Calculated properties

- In2O3 in the amorphous state, H atom (of a hydroxyl; nearest O at 0.969 and 2.34 Å; its O has In at 2.35 Å (which has 7 O), In at 2.43 Å (5 O), In at 2.46 Å (5 O)) at interstitial H (charge -1; as a hydroxyl; nearest metals In at 2.6 Å, In at 2.7 Å, In at 2.8 Å, In at 2.8 Å and In at 2.9 Å): r2SCAN meta-GGA (remark: such values missed their lab check, which had only other elements; a learned potential made the glass; metals trap two of the electrons, and in HSE06 such forms are almost never as stable as charge +1; includes a lasting rearrangement of the glass) quadrupole coupling C_Q of ²H 0.298 MHz, field-gradient asymmetry η 0.03
- amorphous In-Ga oxide (In:Ga = 1:5), H atom (of a hydroxyl; nearest O at 0.987 and 1.87 Å; its O has Ga at 2.03 Å (which has 3 O), Ga at 2.05 Å (5 O), Ga at 2.18 Å (5 O)) at interstitial H (charge -1; as a hydroxyl; nearest metals Ga at 2.5 Å, Ga at 2.5 Å, Ga at 2.6 Å, Ga at 2.6 Å and Ga at 3.0 Å): HSE06 on r2SCAN geometries (remark: such values missed their lab check, which had only other elements; a learned potential made the glass; metals trap two of the electrons, and in HSE06 such forms are almost never as stable as charge +1) quadrupole coupling C_Q of ²H 0.230 MHz, field-gradient asymmetry η 0.02
- amorphous indium gallium zinc oxide with an atomic ratio of In:Ga:Zn = 1:3:2, H atom (neighbours Zn at 1.63 Å (which has 3 O), Zn at 1.73 Å (3 O); nearest O at 2.74 and 2.84 Å) at an O vacancy holding one H (charge +1; as H on metal; the missing O was bonded to 1 Ga and 3 Zn; nearest metals Zn at 1.9 Å, Zn at 1.9 Å, Ga at 2.4 Å, Zn at 3.0 Å and Ga at 3.4 Å): LAK on r2SCAN geometries (remark: such values missed their lab check, which had only other elements; a learned potential made the glass; the sign means little, as η is near 1) quadrupole coupling C_Q of ²H 0.044 MHz, field-gradient asymmetry η 0.98
- non-crystalline Ga-Zn oxide of metal composition Ga:Zn = 1:5, H atom (neighbours Zn at 1.68 Å (which has 4 O), Zn at 1.78 Å (4 O); nearest O at 2.67 and 2.86 Å) at interstitial H (charge -1; as H on metal; nearest metals Zn at 1.7 Å, Zn at 1.8 Å, Zn at 2.8 Å, Zn at 3.3 Å and Zn at 3.4 Å): LAK on r2SCAN geometries (remark: such values missed their lab check, which had only other elements; a learned potential made the glass; usually not the lowest form at this charge; the sign means little, as η is near 1) quadrupole coupling C_Q of ²H -0.037 MHz, field-gradient asymmetry η 0.94
- amorphous indium gallium zinc oxide with an atomic ratio of In:Ga:Zn = 2:1:2, H atom (neighbours Zn at 1.67 Å (which has 3 O), Zn at 1.68 Å (4 O); nearest O at 2.56 and 2.63 Å) at interstitial H (charge -1; as H on metal; nearest metals Zn at 1.7 Å, Zn at 1.7 Å, In at 3.2 Å, In at 3.2 Å and Zn at 3.5 Å): LAK on r2SCAN geometries (remark: such values missed their lab check, which had only other elements; a learned potential made the glass; usually not the lowest form at this charge; the sign means little, as η is near 1) quadrupole coupling C_Q of ²H 0.045 MHz, field-gradient asymmetry η 0.93
- amorphous Ga-Zn oxide (Ga:Zn = 1:1), H atom (neighbours Ga at 1.54 Å (which has 3 O); nearest O at 2.66 and 2.69 Å; H at 2.20 Å) at an O vacancy holding two H (charge 0; as two H on metals; the missing O was bonded to 2 Ga and 1 Zn; nearest metals Ga at 1.8 Å, Ga at 2.1 Å, Zn at 2.1 Å, Ga at 3.5 Å and Zn at 3.7 Å): LAK on r2SCAN geometries (remark: such values missed their lab check, which had only other elements; a learned potential made the glass) quadrupole coupling C_Q of ²H 0.081 MHz, field-gradient asymmetry η 0.06
- amorphous indium gallium zinc oxide with an atomic ratio of In:Ga:Zn = 2:2:1, H atom (of a hydroxyl; nearest O at 0.970 and 2.17 Å; its O has In at 2.17 Å (which has 5 O), In at 2.28 Å (6 O)) at interstitial H (charge -1; as a hydroxyl; nearest metals In at 2.6 Å, Ga at 2.7 Å, In at 2.8 Å, Ga at 2.8 Å and In at 2.8 Å): r2SCAN meta-GGA (remark: such values missed their lab check, which had only other elements; a learned potential made the glass; metals trap two of the electrons, and in HSE06 such forms are almost never as stable as charge +1; includes a lasting rearrangement of the glass) quadrupole coupling C_Q of ²H 0.285 MHz, field-gradient asymmetry η 0.06
- amorphous In-Ga-Zn oxide (In:Ga:Zn = 10:1:1), H atom (of a hydroxyl; nearest O at 0.987 and 1.74 Å; its O has In at 2.12 Å (which has 5 O), Zn at 2.17 Å (4 O), In at 2.35 Å (6 O)) at interstitial H (charge -1; as a hydroxyl; nearest metals In at 2.3 Å, Zn at 2.4 Å, In at 2.5 Å, In at 2.7 Å and In at 2.9 Å): LAK on r2SCAN geometries (remark: such values missed their lab check, which had only other elements; a learned potential made the glass; it may ionize in a larger cell; metals trap two of the electrons, and in HSE06 such forms are almost never as stable as charge +1; includes a lasting rearrangement of the glass) quadrupole coupling C_Q of ²H 0.223 MHz, field-gradient asymmetry η 0.01
- amorphous Ga-Zn oxide (Ga:Zn = 1:2), H atom (of a hydroxyl; nearest O at 0.974 and 2.06 Å; its O has Zn at 2.00 Å (which has 5 O), Zn at 2.03 Å (4 O)) at interstitial H (charge -1; as a hydroxyl; nearest metals Zn at 2.4 Å, Zn at 2.4 Å, Zn at 2.7 Å, Zn at 2.9 Å and Ga at 3.3 Å): r2SCAN meta-GGA (remark: such values missed their lab check, which had only other elements; a learned potential made the glass; metals trap two of the electrons, and in HSE06 such forms are almost never as stable as charge +1; includes a lasting rearrangement of the glass) quadrupole coupling C_Q of ²H 0.271 MHz, field-gradient asymmetry η 0.10
- non-crystalline Ga-Zn oxide of metal composition Ga:Zn = 5:1, H atom (neighbours Ga at 1.56 Å (which has 3 O); nearest O at 2.36 and 2.68 Å) at an O vacancy with one H 3.9 Å away (charge +1; as H on metal; the missing O was bonded to 3 Ga; the metals nearest to the vacant site are Ga at 1.8 Å, Ga at 2.1 Å, Ga at 2.4 Å, Ga at 2.9 Å and Ga at 3.2 Å): r2SCAN meta-GGA (remark: such values missed their lab check, which had only other elements; a learned potential made the glass) quadrupole coupling C_Q of ²H 0.073 MHz, field-gradient asymmetry η 0.07
- amorphous In-Ga-Zn oxide (In:Ga:Zn = 2:3:1), H atom (of a hydroxyl; nearest O at 0.974 and 2.01 Å; its O has Ga at 1.91 Å (which has 5 O), In at 2.37 Å (6 O)) at interstitial H (charge +1; as a hydroxyl; nearest metals Ga at 2.3 Å, Ga at 2.6 Å, In at 2.6 Å, In at 3.0 Å and Ga at 3.0 Å): HSE06 on r2SCAN geometries (remark: such values missed their lab check, which had only other elements; a learned potential made the glass) quadrupole coupling C_Q of ²H 0.269 MHz, field-gradient asymmetry η 0.09
- amorphous In-Zn oxide (In:Zn = 5:1), H atom (neighbours In at 1.85 Å (which has 3 O); nearest O at 2.65 and 2.69 Å) at an O vacancy holding two H (charge 0; as two H on metals; the missing O was bonded to 3 In; nearest metals In at 1.8 Å, In at 2.3 Å, In at 2.4 Å, In at 3.1 Å and In at 3.3 Å): HSE06 on r2SCAN geometries (remark: such values missed their lab check, which had only other elements; a learned potential made the glass) quadrupole coupling C_Q of ²H 0.039 MHz, field-gradient asymmetry η 0.28
- non-crystalline In-Ga oxide of metal composition In:Ga = 1:2, H atom (neighbours Ga at 1.51 Å (which has 3 O); nearest O at 2.10 and 2.59 Å) at an O vacancy with one H 3.4 Å away (charge +1; as H on metal; the missing O was bonded to 1 In and 3 Ga; the metals nearest to the vacant site are Ga at 1.8 Å, Ga at 2.0 Å, Ga at 2.2 Å, In at 2.7 Å and Ga at 3.3 Å): LAK on r2SCAN geometries (remark: such values missed their lab check, which had only other elements; a learned potential made the glass) quadrupole coupling C_Q of ²H 0.093 MHz, field-gradient asymmetry η 0.04
- non-crystalline Ga-Zn oxide of metal composition Ga:Zn = 2:1, H atom (of a hydroxyl; nearest O at 1.000 and 1.60 Å; its O has Ga at 1.90 Å (which has 4 O), Zn at 2.11 Å (5 O), Zn at 2.14 Å (5 O)) at interstitial H (charge +1; as a hydroxyl; nearest metals Ga at 2.3 Å, Zn at 2.4 Å, Ga at 2.5 Å, Ga at 2.5 Å and Zn at 2.6 Å): LAK on r2SCAN geometries (remark: such values missed their lab check, which had only other elements; a learned potential made the glass) quadrupole coupling C_Q of ²H 0.184 MHz, field-gradient asymmetry η 0.14
- amorphous In-Ga-Zn oxide (In:Ga:Zn = 3:2:1), H atom (of a hydroxyl; nearest O at 0.980 and 2.06 Å; its O has Ga at 1.96 Å (which has 4 O), Zn at 2.07 Å (4 O), Ga at 2.09 Å (4 O)) at interstitial H (charge -1; as a hydroxyl; nearest metals Ga at 2.3 Å, Ga at 2.6 Å, Zn at 2.6 Å, Ga at 2.7 Å and In at 2.9 Å): HSE06 on r2SCAN geometries (remark: such values missed their lab check, which had only other elements; a learned potential made the glass; it may ionize in a larger cell; metals trap two of the electrons, and in HSE06 such forms are almost never as stable as charge +1) quadrupole coupling C_Q of ²H 0.253 MHz, field-gradient asymmetry η 0.05
- amorphous indium gallium zinc oxide with an atomic ratio of In:Ga:Zn = 5:1:3, H atom (of a hydroxyl; nearest O at 0.997 and 1.72 Å; its O has Zn at 2.02 Å (which has 4 O), Zn at 2.03 Å (4 O), Zn at 2.08 Å (4 O)) at interstitial H (charge +1; as a hydroxyl; nearest metals Zn at 2.3 Å, Zn at 2.4 Å, Zn at 2.6 Å, In at 2.8 Å and Zn at 3.0 Å): r2SCAN meta-GGA (remark: such values missed their lab check, which had only other elements; a learned potential made the glass) quadrupole coupling C_Q of ²H 0.202 MHz, field-gradient asymmetry η 0.03
- amorphous In-Ga-Zn oxide (In:Ga:Zn = 4:1:1), H atom (of a hydroxyl; nearest O at 1.023 and 1.56 Å; its O has Ga at 1.98 Å (which has 4 O), Zn at 2.05 Å (4 O), In at 2.23 Å (6 O)) at interstitial H (charge +1; as a hydroxyl; nearest metals Zn at 2.4 Å, Ga at 2.5 Å, In at 2.6 Å, In at 2.8 Å and In at 2.9 Å): HSE06 on r2SCAN geometries (remark: such values missed their lab check, which had only other elements; a learned potential made the glass) quadrupole coupling C_Q of ²H 0.143 MHz, field-gradient asymmetry η 0.07
- amorphous In-Ga-Zn oxide (In:Ga:Zn = 1:2:1), H atom (neighbours Ga at 1.55 Å (which has 3 O); nearest O at 2.73 and 2.77 Å) at an O vacancy holding one H (charge +1; as H on metal; the missing O was bonded to 1 In and 2 Ga; nearest metals Ga at 1.6 Å, Ga at 2.8 Å, In at 2.8 Å, In at 2.9 Å and Zn at 3.2 Å): LAK on r2SCAN geometries (remark: such values missed their lab check, which had only other elements; a learned potential made the glass) quadrupole coupling C_Q of ²H 0.081 MHz, field-gradient asymmetry η 0.09
- non-crystalline In-Ga oxide of metal composition In:Ga = 2:1, H atom (neighbours In at 1.80 Å (which has 5 O), In at 2.03 Å (5 O); nearest O at 2.66 and 2.69 Å) at an O vacancy holding one H (charge -1; as H on metal; the missing O was bonded to 2 In and 2 Ga; nearest metals In at 1.9 Å, Ga at 2.1 Å, In at 2.2 Å, Ga at 2.3 Å and Ga at 3.4 Å): r2SCAN meta-GGA (remark: such values missed their lab check, which had only other elements; a learned potential made the glass; it may ionize in a larger cell; metals trap two of the electrons, and in HSE06 such forms are almost never as stable as charge +1; includes a lasting rearrangement of the glass) quadrupole coupling C_Q of ²H 0.074 MHz, field-gradient asymmetry η 0.07
- amorphous In-Ga-Zn oxide (In:Ga:Zn = 1:1:4), H atom (neighbours Zn at 1.64 Å (which has 3 O), Zn at 1.78 Å (5 O); nearest O at 2.54 and 2.69 Å) at interstitial H (charge -1; as H on metal; nearest metals Zn at 1.6 Å, Zn at 1.8 Å, Zn at 2.7 Å, Zn at 3.0 Å and Ga at 3.1 Å): LAK on r2SCAN geometries (remark: such values missed their lab check, which had only other elements; a learned potential made the glass; usually not the lowest form at this charge) quadrupole coupling C_Q of ²H 0.053 MHz, field-gradient asymmetry η 0.62
- non-crystalline In-Ga oxide of metal composition In:Ga = 1:1, H atom (neighbours In at 1.78 Å (which has 4 O); nearest O at 2.85 and 2.88 Å) at an O vacancy holding one H (charge -1; as H on metal; the missing O was bonded to 2 In and 2 Ga; nearest metals Ga at 2.3 Å, In at 2.3 Å, Ga at 2.5 Å, In at 2.7 Å and Ga at 2.8 Å): LAK on r2SCAN geometries (remark: such values missed their lab check, which had only other elements; a learned potential made the glass; it may ionize in a larger cell; metals trap two of the electrons, and in HSE06 such forms are almost never as stable as charge +1) quadrupole coupling C_Q of ²H 0.056 MHz, field-gradient asymmetry η 0.06
- amorphous indium gallium zinc oxide with an atomic ratio of In:Ga:Zn = 5:1:6, H atom (of a hydroxyl; nearest O at 0.971 and 2.31 Å; its O has Zn at 1.99 Å (which has 4 O), Zn at 1.99 Å (4 O), In at 2.49 Å (4 O)) at interstitial H (charge -1; as a hydroxyl; nearest metals Zn at 2.4 Å, Zn at 2.4 Å, In at 2.6 Å, In at 2.7 Å and Ga at 3.1 Å): LAK on r2SCAN geometries (remark: such values missed their lab check, which had only other elements; a learned potential made the glass; it may ionize in a larger cell; metals trap two of the electrons, and in HSE06 such forms are almost never as stable as charge +1) quadrupole coupling C_Q of ²H 0.287 MHz, field-gradient asymmetry η 0.07
- amorphous indium gallium zinc oxide with an atomic ratio of In:Ga:Zn = 1:1:2, H atom (of a hydroxyl; nearest O at 0.985 and 1.80 Å; its O has Zn at 1.94 Å (which has 4 O), Zn at 2.07 Å (4 O), In at 2.30 Å (6 O)) at an O vacancy holding two H (charge +2; as one H on metal and a hydroxyl; the missing O was bonded to 2 In and 2 Zn; nearest metals Zn at 1.9 Å, In at 2.2 Å, In at 2.5 Å, Zn at 2.6 Å and Ga at 3.3 Å): LAK on r2SCAN geometries (remark: such values missed their lab check, which had only other elements; a learned potential made the glass) quadrupole coupling C_Q of ²H 0.236 MHz, field-gradient asymmetry η 0.06
- non-crystalline In-Zn oxide of metal composition In:Zn = 1:3, H atom (of a hydroxyl; nearest O at 1.006 and 1.62 Å; its O has Zn at 2.00 Å (which has 4 O), Zn at 2.01 Å (4 O), In at 2.24 Å (3 O)) at interstitial H (charge -1; as a hydroxyl; nearest metals Zn at 2.3 Å, Zn at 2.4 Å, Zn at 2.4 Å, In at 2.7 Å and Zn at 2.8 Å): HSE06 on r2SCAN geometries (remark: such values missed their lab check, which had only other elements; a learned potential made the glass; it may ionize in a larger cell; metals trap two of the electrons, and in HSE06 such forms are almost never as stable as charge +1; includes a lasting rearrangement of the glass) quadrupole coupling C_Q of ²H 0.176 MHz, field-gradient asymmetry η 0.04